Task: estimate the RPBE result for a (11-20)-oriented surface of Hf6FeAl2 intermetallic in P-62m.
Answer: DFT-RPBE CO adsorption energy -2.858 eV

Task: estimate the RPBE result for a (111)-oriented surface of TiAuGa2 intermetallic in P4/mmm (slab: large).
Answer: DFT-RPBE CO adsorption energy -1.231 eV

Q: What does RPBE give for a (11-20)-oriented surface of TiRhZn intermetallic in P-3m1 (slab: large)?
A: The DFT-RPBE CO adsorption energy is -1.687 eV.

Q: What does RPBE give for a (110)-oriented surface of TiIrSn intermetallic in F-43m (slab: large)?
A: The DFT-RPBE CO adsorption energy is -1.773 eV.

Q: What does RPBE give for a (20-1)-oriented surface of MoRu2 intermetallic in C2/m?
A: The DFT-RPBE CO adsorption energy is -1.667 eV.

Q: What does RPBE give for the (100) surface of Ca2Pd5As2 in P4/mmm?
A: The DFT-RPBE CO adsorption energy is -1.57 eV.

Task: estimate the RPBE result for a (100)-oriented surface of La5Ir2 intermetallic in C2/c.
Answer: DFT-RPBE CO adsorption energy -2.014 eV

Task: estimate the RPBE result for the (10-11) Mo3S3Cl surface in R-3.
Answer: DFT-RPBE CO adsorption energy -0.94 eV

Task: estimate the RPBE result for NdMg2Ag in Fm-3m (remark: −2.02 eV on another face).
Answer: DFT-RPBE CO adsorption energy -1.60 eV

Task: estimate the RPBE result for a (110)-oriented surface of Zr4NiIr intermetallic in I422.
Answer: DFT-RPBE CO adsorption energy -2.88 eV

Q: What does RPBE give for the (001) PdGeSb surface in Pbca?
A: The DFT-RPBE CO adsorption energy is -0.56 eV, the DFT-RPBE COOH adsorption energy is -0.10 eV and the CO adsorption energy minus COOH adsorption energy using the RPBE functional is -0.46 eV.

Task: estimate the RPBE result for a (131)-oriented surface of vanadium molybdenum boride (V3Mo2B6) in Cmmm.
Answer: DFT-RPBE CO adsorption energy -1.408 eV

Q: What does RPBE give for the (001) surface of TiMo2B2 in P4/mbm?
A: The DFT-RPBE CO adsorption energy is -2.46 eV.

Q: What does RPBE give for the (101) surface of TiB in Pnma (slab: large)?
A: The DFT-RPBE CO adsorption energy is -2.93 eV.

Task: estimate the RPBE result for a (10-1)-oriented surface of lead selenide (Pb6Se5) in C2/m (remark: relaxed again to a volume 9% larger than its try's).
Answer: DFT-RPBE CO adsorption energy -0.03 eV

Task: estimate the RPBE result for a (01-12)-oriented surface of titanium vanadium oxide (TiVO3) in R-3 (slab: large).
Answer: DFT-RPBE CO adsorption energy -0.878 eV

Q: What does RPBE give for a (110)-oriented surface of TiW3 intermetallic in Fm-3m (slab: large)?
A: The DFT-RPBE CO adsorption energy is -2.20 eV.

Task: estimate the RPBE result for a (111)-oriented surface of zirconium iridium boride (Zr2Ir6B) in Fm-3m.
Answer: DFT-RPBE CO adsorption energy -1.761 eV

Task: estimate the RPBE result for a (010)-oriented surface of cadmium indium antimonide (Cd2InSb5) in C2/m (remark: relaxed again to a volume 10% larger than its try's).
Answer: DFT-RPBE CO adsorption energy -0.03 eV, DFT-RPBE COOH adsorption energy 0.27 eV and CO adsorption energy minus COOH adsorption energy using the RPBE functional -0.30 eV

Task: estimate the RPBE result for a (110)-oriented surface of hafnium niobium silicide (Hf2Nb3Si4) in P2_1/c.
Answer: DFT-RPBE CO adsorption energy -1.90 eV

Q: What does RPBE give for a (110)-oriented surface of kravtsovite (PdAg2S)?
A: The DFT-RPBE CO adsorption energy is -0.06 eV, the DFT-RPBE COOH adsorption energy is 0.52 eV and the CO adsorption energy minus COOH adsorption energy using the RPBE functional is -0.58 eV.

Task: estimate the RPBE result for ThNi2Zn9 intermetallic in I4_1/amd (remark: −1.65 eV on another face).
Answer: DFT-RPBE CO adsorption energy -1.10 eV

Task: estimate the RPBE result for the (11-2) surface of TaNb5C4 in C2/m.
Answer: DFT-RPBE CO adsorption energy -3.63 eV

Q: What does RPBE give for a (100)-oriented surface of In2Sn5Bi2 intermetallic in C2/m (remark: relaxed again to an a axis 22% longer than its try's)?
A: The DFT-RPBE CO adsorption energy is 0.00 eV, the DFT-RPBE COOH adsorption energy is 0.45 eV and the CO adsorption energy minus COOH adsorption energy using the RPBE functional is -0.45 eV.

Task: estimate the RPBE result for a (010)-oriented surface of titanium molybdenum boride (TiMoB2) in Amm2.
Answer: DFT-RPBE CO adsorption energy -2.69 eV

Task: estimate the RPBE result for the (103) surface of TmNi2P2 in I4/mmm.
Answer: DFT-RPBE CO adsorption energy -1.01 eV

Q: What does RPBE give for a (0001)-oriented surface of scandium nickel silicide (Sc2Ni3Si) in P6_3/mmc?
A: The DFT-RPBE CO adsorption energy is -1.27 eV.